Calculated properties

At the GGA-PBE level, monoclinic AlGaO3 (remark: doubtful: it includes the strain energy of another functional's geometry) shows a formation energy referenced to the C2/m phases of Ga2O3 and Al2O3 of -6.383 meV atom⁻¹.